{"formula": "Si0.5Ge0.5(100) 2×1 with a single H bonded to each dimer atom", "case": "etch step (*Ge)2(*SiH)Ge(OH) + H2O(g) → (*Ge)2Ge(OH)2 + *SiH2 (H2O breaking the Ge-Si dimer bond), 1.22 nm^2 surface supercell", "xc": "rev-vdW-DF2//r2SCAN+rVV10", "remark": "not checked against measurements; one random arrangement of the alloy", "adsorption energy before reaction (negative if bound) [eV]": -0.45, "reaction energy (from the separated reactants to the product) [eV]": -0.30}
{"formula": "H-covered Si(001)-2×1", "case": "reaction Si3H8(g) + H* → SiH3* + Si2H6(g) (exchange with a surface group; the molecule's Si atom gives one of its own H atoms to the leaving group, and takes the surface's) at a surface Si atom, 2.36 nm² cell", "xc": "r2SCAN+rVV10", "remark": "not checked against measurements", "adsorption energy before reaction (negative if bound) [eV]": -0.43, "reaction energy (from the separated reactants to the separated products) [eV]": -0.23, "reaction energy (from the separated reactants to the adsorbed products, before desorption) [eV]": -0.50, "desorption energy of the gaseous product [eV]": 0.27}
{"formula": "amorphous SiO2 with an OH coverage of 4.1 nm⁻²", "case": "etch step (*O)SiF3 + CF2(g) → SiF3-CF2-*O (CF2 inserting into the Si-O back bond; once the site has reacted with 2 HF), one Si at the site coordinated before the step to F at 1.56, 1.57 and 1.57 Å and O at 1.60 Å, 1.45 nm² simulation cell", "xc": "rev-vdW-DF2//r2SCAN+rVV10", "remark": "not checked against measurements; one patch of a glass that a learned potential made; one site of one small amorphous model; the surface is metastable, as it has a lower form", "adsorption energy before reaction (negative if bound) [eV]": -0.37, "reaction energy (from the separated reactants to the product) [eV]": -0.86, "reaction energy (from the separated reactants to the product, at the best site found) [eV]": -0.94}
{"formula": "NH2/NH-terminated β-Si3N4(0001) (6.0 NH2 nm⁻², 6.0 NH nm⁻²)", "case": "reaction N-H* + AlMe2(OiPr) → N-AlMe(OiPr)* + CH4 (first ligand exchange), periodic surface cell, 1.50 nm²", "xc": "ωB97M-V//r2SCAN+rVV10 with a CCSD(T) cluster correction", "remark": "not checked against measurements", "adsorption energy before reaction (negative if bound) [eV]": -1.84, "reaction energy (from the separated reactants to the separated products) [eV]": -1.53, "reaction energy (from the separated reactants to the adsorbed products, before desorption) [eV]": -1.72, "desorption energy of the gaseous product [eV]": 0.19}